DFT results

Cu7Ti (Fm-3m, No. 225), in the TiIr7 lattice; DFT (r2SCAN); density of states N(E) averaged over approximately EF ± 0.2 eV: 0.781 states/eV per atom; spin polarization near EF: 46.87 %
HfIr2Ga (I4/mmm), -2.4% biaxial strain in the (001) plane; DFT (PBEsol); density of states N(E) averaged over approximately EF ± 0.2 eV: 0.310 states/eV per atom; average Fermi velocity: 7.572 10⁵ m/s; E_strained − E_unstrained: 17.68 meV atom⁻¹; mean in-plane normal stress in the tension-positive convention: -7.499 GPa